| Crystal | Space group | Case | Functional | Remark | Result |
|---|---|---|---|---|---|
| interstitial F in amorphous In-Ga-Zn oxide (In:Ga:Zn = 2:3:1) | - | mean over 4 sites with 1 In + 1 Ga around the defect's anion | HSE06 | a learned potential made the glass; not checked against measurements; a lower hop is often missed; one hop doesn't show how mobile it is | lowest single-hop barrier (charge -1, F moves to another place) 1.06 eV |
| zinc blende Si0.5Ge0.5 | - | nearest-neighbor Vac_{Si}–Sn_{Ge} pair, an ordered alloy, charge 0, spin 1, about C3v symmetry, nucleus: Ge with 4 Si at 2.39 to 2.41 Å, 4.01 Å from the atom with the most spin, mean of 6 alike | PBEsol on HSE06 geometries | the ground state is unsure; probably depends on the cell's size | net spin on the atom (in its Voronoi cell) 0.025 electrons |
| subsurface interstitial H under the Al-terminated Al3Ta(110) surface | - | 1.4 H atoms/nm², most stable site 2.15 to 5 Å deep | BEEF-vdW on rescaled rev-vdW-DF2 geometries | the same calculation in rev-vdW-DF2 missed its lab check on pure metals | absorption energy (H taken from gaseous ½ H2, negative if exothermic) 0.67 eV; energy relative to H on the surface 0.55 eV |
| homogeneous gas-phase protolytic reaction between IrHF5 and H2 producing IrH2F4 and HF | - | - | r2SCAN-D4//ωB97X-D3(BJ) | the same calculation in ωB97M-V missed its lab check on transition metals' reaction enthalpies; a species has a lower, rearranged form; strong spin-orbit coupling is left out | reaction enthalpy at 298 K -81.4 kJ/mol |
| copper diffusion in bulk face-centered cubic iridium | - | - | PBEsol | the same calculation in r2SCAN missed its lab check | energy of the substitutional Cu above the most stable state of Cu there 0.00 eV; energy of the pair of substitutional Cu and a vacancy on Ir sites above the most stable state of Cu there 1.90 eV |
| SiMe3(NMe2) adsorbed on AlN(10-10), with one NH2 on each top Al and one H on each top N | - | molecular adsorption, coverage 1.08 nm⁻² | ωB97M-V//r2SCAN+rVV10 | not checked against measurements | adsorption energy (negative if bound) -0.63 eV |
| entrance-channel complex of the gas-phase Ga(CH3)3 + CH3SH → Ga(CH3S)(CH3)2 + CH4 protolysis | - | S = 0 | r2SCAN-D4//ωB97X-D3(BJ) | not checked against measurements | enthalpy at 298 K relative to the separated reactants -47.7 kJ/mol |
| amorphous In-Zn mixed oxide with a molar In-to-Zn ratio of 1:1 | - | O vacancy holding two H (charge +2) | r²SCAN | not checked against measurements; a learned potential made the glass; with the core hole its sign may differ; some sites aren't minima in HSE06; some sites include a lasting rearrangement of the glass | scatter (1σ) of the initial-state O 1s binding-energy shift (among 7 sites, each averaged over the O other than a hydroxyl's within 4 Å of the defect, relative to the same atoms without it) 0.07 eV |
| hydroxylated α-Al2O3(0001), with 15.3 bridging OH per nm² | - | reaction O-H* + O-Zr(OH)3* → (O)2Zr(OH)2* + H2O (condensation; following O-H* + ZrCl4 → O-ZrCl3* + HCl and then O-ZrCl3* + H2O → O-ZrCl2(OH)* + HCl and then O-ZrCl2(OH)* + H2O → O-ZrCl(OH)2* + HCl and then O-ZrCl(OH)2* + H2O → O-Zr(OH)3* + HCl; the grafted Zr is bonded to one O and two OH of the surface), 1.37 nm² cell | r2SCAN+rVV10 | - | zero-point correction to the activation barrier -0.11 eV; zero-point correction to the reaction energy (to the separated products) -0.09 eV |
| the reaction Cu(cyclo[CCHCHCHCH])(P(CH3)3)* → Cu(P(CH3)3)* + cyclo[CCHCHCHCH]* on Al/Cu-terminated η2-CuAl(001) (axes b < c < a) | - | - | harmonic transition-state theory on RPBE//rev-vdW-DF2 | - | log10 of the forward rate constant in s⁻¹ (200 °C) 5.2; log10 of the forward rate constant in s⁻¹ (300 °C) 6.5; log10 of the forward rate constant in s⁻¹ (400 °C) 7.5; log10 of the backward rate constant in s⁻¹ (300 °C, per site at unit coverages) 3.6 |
| InN (P63mc) with Ge on 1.39% of the In sites (4.5×10²⁰ cm⁻³) | - | periodic array of neutral dopants, at the undoped r2SCAN lattice, no spin-orbit coupling | r²SCAN | not checked against measurements | band velocity relative to the undoped band's (corrected for the array's band folding, at the Fermi surface) 1; spectral weight kept by the unfolded band (at the Fermi surface) 98 %; share of the band on Ge (at the Fermi surface) 0.5 %; share of the band on the replaced atom before doping (at the Fermi surface) 0.6 % |
| polar Pca2₁ phase of HfO2 with 6.25 cat.% Gd and compensating vacancies on 1.56% of O sites | - | biaxially strained (-3%) (001) film, single Hf30Gd2O63 SQS, coherent polarization reversal, O-crossing path through Pbcm (cation planes traversed) | HSE06 on r2SCAN+rVV10 geometries | not checked against measurements | switching barrier 138.0 meV per formula unit |
| Pt | Fm-3m, #225 | freestanding 1.13 nm thick membrane with (111) surface orientation, made, 5 atomic layers thick, top surface covered by an ordered fluorine overlayer at 7.5 atoms nm⁻², T = 300 K, current ∥ [1-21] | r2SCAN on rescaled PBEsol geometries | not checked against measurements | ballistic conductance per width (Fermi level shifted by -0.2 eV) 22.5 G₀/nm; ballistic conductance per width (Fermi level shifted by -0.1 eV) 22.1 G₀/nm; ballistic conductance per width (Fermi level shifted by +0.1 eV) 18.5 G₀/nm; ballistic conductance per width (Fermi level shifted by +0.2 eV) 16.1 G₀/nm |
| NiSi | Pnma | randomly placed Zn atoms on Si sites, 3.1 per 100 lattice sites, or 6% of the Si sites | r2SCAN on PBEsol geometries | - | rough share of the projected density of states at the Fermi level (on Ni) 81 %; rough share of the projected density of states at the Fermi level (on Si) 18 %; rough share of the projected density of states at the Fermi level (on Zn) 1 % |
| amorphous In-Ga mixed oxide with a molar In-to-Ga ratio of 3:1 | - | O atom (neighbours In at 2.06 Å (which has 6 O), In at 2.11 Å (6 O), In at 2.20 Å (6 O), In at 2.27 Å (5 O)), non-defective cell, melt-quench realization 5 | LAK ΔSCF on r2SCAN geometries | not checked against measurements; a learned potential made the glass | core-level O 1s binding-energy shift (relative to its element's mean in the defect-free film) 0.22 eV |
| Ta | Im-3m | Be migration by the interstitial mechanism | PBEsol on r2SCAN geometries | not checked against measurements; activation energies built on it missed their lab check | migration barrier (in all three dimensions) 0.28 eV |
| Mn atom dissolved interstitially in amorphous HfSiO4 | - | q = +1, ensemble mean over amorphous models, lowest-energy site in each | r²SCAN | a learned potential made the glass; charge or spin leaves the guest in some cells | Bader charge of Mn 1.24 e; net spin moment 4.7 μB |
| bare Rh(111) surface | - | ordered monolayer of the carboxylic acid C7H5F9O2 (R-COOH → RCOO* + ½ H2, R = 1H,1H,2H,2H-perfluorohexyl), 2.3 × 10¹⁴ molecules/cm², 1 per cell | rev-vdW-DF2 | this kind of calculation missed its lab check; such changes were mostly too negative | change in work function on coating -0.73 eV |
| rs-AlN with 8.33 cation% Li and 8.33 cation% V | - | 0 GPa, Al40Li4V4N48 quasirandom supercell, single configuration | HSE06 on r2SCAN+rVV10 geometries | the same calculation in r2SCAN+rVV10 missed its lab check; a structure wasn't relaxed in its final electronic state; a structure has almost no gap, so the k-mesh may be too coarse | energy relative to the wurtzite phase 108.1 meV per formula unit |
| HfZrO4 | Pc | Ta on Hf's site, polar orthorhombic phase, Hf and Zr in alternate (001) planes, charge -1, spin 1, about C1 symmetry, nucleus: Hf with 7 O at 2.05 to 2.27 Å, 3.53 Å from the atom with the most spin | HSE06 | hardly checked against measurements for such a metal; the isotropic part lacks core polarization | principal ¹⁷⁷Hf hyperfine value (smallest in size) 5.51 MHz; principal ¹⁷⁷Hf hyperfine value (middle in size) 5.73 MHz; principal ¹⁷⁷Hf hyperfine value (largest in size) 6.34 MHz |
| OsAl | Pm-3m, #221 | vacancy-mediated migration of platinum, Al-substitutional, in a pair with V_Al, rich limits at Δμi = 0 or zero vacancy formation energy, whichever is reached first, without other compounds | optB86b-vdW on r2SCAN geometries | the same calculation in r2SCAN missed its lab check; a lower, disordered structure isn't counted; an upper bound; diffusion in real samples may be far faster | activation energy of diffusion with equilibrium vacancies (Os-rich) 5.61 eV; activation energy of diffusion with equilibrium vacancies (Al-rich) 6.34 eV |
| amorphous Ga-Zn mixed oxide with a molar Ga-to-Zn ratio of 1:1 | - | Zn atom (neighbours O at 1.87, 1.92, 2.02 and 2.08 Å; nearest metal Zn at 2.69 Å; 2.59 Å from the defect) at interstitial H (charge +1; as a hydroxyl; nearest metals Zn at 2.3 Å, Zn at 2.4 Å, Zn at 2.4 Å, Zn at 2.6 Å and Ga at 3.6 Å) | LAK ΔSCF on r2SCAN geometries | not checked against measurements; a learned potential made the glass; without the cell's charged background, about 0.2 eV higher per unit of positive charge | core-level Zn 2p binding-energy shift (relative to its element's mean in the defect-free film) 0.00 eV |
| bare β-Ga2O3(010) | - | band of the skeletal bend at Mo bonded to Cl and four O (mixed with the skeletal bend at Ga bonded to Cl and three O; one mode per cell) at the reacting site after the step MoO2Cl2 → MoO2Cl* + Cl*, 1.4 nm² cell | PBEsol | not checked against measurements; other bonds also changed, which the equation doesn't show; the product may have lower forms; less sure, as it couples to atoms that were held; rough, from few k-points | infrared intensity (per cell, summed over both in-plane directions) 50 km/mol |
| amorphous SiO2 on amorphous InGaZnO4 (model 2) | - | added F atom (bonded to 2 In at 2.10 to 2.24 Å with an angle of 111°; 0.9 Å into the amorphous InGaZnO4 from the interface) at an O vacancy with added 2 F (charge 0; at the interface) in a stack | PBEsol ΔSCF on HSE06 geometries | atoms' shifts narrowly missed their lab check; one small model of the interface | core-level F 1s binding energy (from the valence band maximum of amorphous InGaZnO4, calibrated to one measured line) 682.86 eV |
| C54 TiSi2 with Si substituted on Ti sites at the (113) twin boundary | - | substituting for Ti 0.5 Å from the boundary plane, one antisite atom per 0.72 nm², with a the shortest axis and c the longest | r²SCAN | not checked against measurements | segregation energy from a substitutional site in bulk TiSi2 (negative if bound) -1.07 eV |
| reaction Al(N(CH3)2)3* → Al(N(CH3)2)2* + N(CH3)2* on Al/Ni-terminated NiAl(110) precovered with 3.0 (EtCp) per nm² | - | A = 1.64 nm² | harmonic transition-state theory on r2SCAN+rVV10//rev-vdW-DF2 | the same calculation in rev-vdW-DF2 missed its lab check on clean surfaces' barriers; it may split as it lands; the layer rearranges into a higher form than its reference, and a lower one may exist; may be too fast, as any rise to the separated fragments isn't counted | log10 of the forward rate constant in s⁻¹ (200 °C) -11.2; log10 of the forward rate constant in s⁻¹ (300 °C) -7.7; log10 of the forward rate constant in s⁻¹ (400 °C) -5.2 |
| bare β-Si3N4(0001) | - | surface Si atom (bonded to 3 N, and to C of the adsorbate; 0.3 Å below the adsorbate-free surface's top heavy atom) beside reacted Pt(MeCp)Me3 (split into C9H15Pt (on N and Si) and H (on N)), coverage 0.67 per nm² | PBEsol ΔSCF on r2SCAN+rVV10 geometries | its lab check passed, but had no case like this; the surface is metastable, as it has a lower form; other products may be lower | core-level Si 2p3/2 binding energy (from the vacuum level of the adsorbate-free surface, calibrated to one measured line) 106.34 eV; core-level Si 2p3/2 binding-energy shift (relative to the substrate's own line) -0.38 eV |
| m-HfO2 | - | Se_{O} defect, charge +1, spin 1/2, on the O site with 3 Hf at a mean 2.08 Å, about C1 symmetry, nucleus: Hf with 6 O at 2.04 to 2.27 Å and 1 Se at 2.52 Å, 2.52 Å from the atom with the most spin | PBEsol on HSE06 geometries | this charge is never the stable one; the isotropic part lacks core polarization | isotropic ¹⁷⁷Hf hyperfine coupling a 25.1 MHz; axial ¹⁷⁷Hf hyperfine coupling b (A∥ = a + 2b) 5.03 MHz |
| Sb2Te3 | - | tellurium recoil atom, tetradymite, CN = 6 (Sb), 140-atom cell, T = 0 K, r2SCAN+rVV10 cell parameters, knock-on direction ≈3° off [10-10] and 36° off the line to a bonded neighbour, straight path missing the Sb atom 2.6 Å ahead by 1.9 Å, E_PKA = 10.9 eV, single trajectory | r2SCAN molecular dynamics | - | distance of the struck atom from its site (at 7.97 fs) 0.32 Å; distance of the struck atom from its site (at 10.77 fs) 0.43 Å; distance of the struck atom from its site (at 16.45 fs) 0.66 Å; distance of the struck atom from its site (at 25.37 fs) 0.99 Å; distance of the struck atom from its site (at 35.23 fs) 1.32 Å; distance of the struck atom from its site (at 55.64 fs) 1.84 Å |
| antiparallel bilayer of H-WTe2 on HfS2 in AbC AcA stacking | - | bottom-up stacking notation, uppercase anions, strained into a commensurate 1×1 cell | LDA | not checked against measurements; rough, as the gap is nearly or fully closed | valence band maximum relative to the vacuum above -5.023 eV; conduction band minimum relative to the vacuum above -5.050 eV |
| wurtzite GaN | P63mc | Al on Ga's site next to Mn on Ga's site, charge +1, spin 3/2, about C1 symmetry, nucleus: Ga with 4 N at 1.93 to 2.00 Å, 3.19 Å from the atom with the most spin | HSE06 | the isotropic part lacks core polarization | isotropic ⁶⁹Ga hyperfine coupling a 23.3 MHz; axial ⁶⁹Ga hyperfine coupling b (A∥ = a + 2b) 1.44 MHz |
| wurtzite CdS (P6₃mc) in which I replaces 6.25% of the S atoms, a dopant density of 1.2×10²¹ cm⁻³ | - | non-SOC calculation, ordered array of charge-neutral dopants, undoped r2SCAN+rVV10 cell parameters | TASK on r2SCAN geometries | not checked against measurements | number of free electrons per dopant 1 |